Simulation summary

crystal  space group  system  functional  result
calcium metavanadate  #12  -  DFT-r2SCAN  highest polar longitudinal frequency 1051 cm-1
YIn(PO4)2  #119  evaluated at temperature T = 600 K  DFT-r2SCAN  cubic forces at classical thermal displacements percent of harmonic 18; four phonon percent of heat carrying phonons scattering 14; tunnelling percent of conductivity 15